Calculated properties

According to ωB97M-V//ωB97X-D3(BJ), the gas-phase dissociation B(NH2)(NHtBu)2 → B(NHtBu)2 + NH2 (remark: not checked against measurements) has a bond dissociation energy at 0 K of 5.27 eV.
At the DFT (PBEsol) level, the band of the bend of OH bonded to Hf (one mode per cell) at the reacting site before the step O-H* + Ru(EtCp)(dmpd) → O-Ru(EtCp)* + Hdmpd (dmpd = 2,4-dimethylpentadienyl) on hydroxylated m-HfO₂(1̄11) surface (OH coverage: 2.3 nm⁻² terminal, 2.3 nm⁻² bridging) (1.3 nm² supercell) (remark: not checked against measurements) shows an infrared intensity (per cell, field normal to the surface) of 19 km/mol.
At the r2SCAN+rVV10 level, a slab model of the orthorhombic Pca21 Hf₀.₅Zr₀.₅O₂ (011) surface (free-standing, 12 cation layers) (c-axis polarization, alternating hafnium and zirconium planes, uncovered surfaces) (remark: the same calculation in HSE06 missed its lab check; it may have no barrier to the lower form; only metastable; the k-mesh can miss a band edge) shows an ionisation energy (from the bulk band edge, polarization's positive face) of 5.00 eV and an ionisation energy (from the bulk band edge, polarization's negative face) of 7.99 eV.
At the DFT (PBEsol) level, the band of the bend of OH bonded to Si (mixed with the Si-O stretch of OH bonded to Si; motion of the slab's own bonds; the higher in wavenumber of 2 such; one mode per cell) at the reacting site before the step O-SiMe3* + AlMe2(OiPr) → O-AlMe(OiPr)* + SiMe4 (earlier: SiMe3(NMe2) binds at O-H and loses NMe2 as HNMe2) on α-cristobalite SiO2(101) with 4.9 single silanols per nm² (1.6 nm² cell) (remark: not checked against measurements; rough, from few k-points) shows an infrared intensity (per cell, summed over both in-plane directions) of 81 km/mol.
According to PBEsol ΔSCF on r2SCAN+rVV10 geometries, a surface Si atom (bonded to 3 N, and to N of the adsorbate; 0.3 Å above the adsorbate-free surface's top heavy atom) beside intact adsorbed HNMe2 on clean β-Si₃N₄(101̄0) surface (surface coverage 0.76 nm⁻²) (remark: its lab check passed, but had no case like this; a bond of the surface opens) has a core-level Si 2p3/2 binding energy (from the vacuum level of the adsorbate-free surface, calibrated to one measured line) of 107.90 eV and a core-level Si 2p3/2 binding-energy shift (relative to the substrate's own line) of 0.63 eV.
At the optB86b-vdW on r2SCAN geometries level, vacancy-mediated migration of cadmium in iridium monosilicide (IrSi) [Pnma] (substitutional on the Si site, paired with a Si vacancy, b < a < c setting, chemical potentials limited by the elemental phases or spontaneous vacancy formation, competing compounds neglected) (remark: the same calculation in r2SCAN missed its lab check; an upper bound; diffusion in real samples may be far faster) shows an activation energy of diffusion with equilibrium vacancies (Ir-rich) of 3.12 eV and an activation energy of diffusion with equilibrium vacancies (Si-rich) of 4.41 eV.
At the level of a mean-field microkinetic model on optB88-vdW//rev-vdW-DF2 (worse than guessing on published processes), thermal ALD of Ni on Ni(111) from Ni(dmap)2, then chd (doses: 10 Pa for 2 s then 100 Pa for 10 s, with 5 s purges, chd: 1,3-cyclohexadiene, dmap: 1-dimethylamino-2-propoxide) (remark: this model missed its lab check; the model has no sink for the precursor's carbon, so any that stays limits growth; self-limited growth, with solid C favoured; not yet steady) shows a net Ni growth per cycle (100 °C) of 0.22 atoms/nm².
According to r2SCAN+rVV10, layered hexagonal GaN doped with 16.7 cat% In, held flat (film constrained in plane to the (0001) net of the wurtzite phase, equibiaxial strain +1%, alloy modeled by one Ga₄₀In₈N₄₈ SQS) has a volume per cation site of 23.40 Å³, a c/a ratio of 1.547 and a mean in-plane stress (positive if tensile) of -12.4 GPa.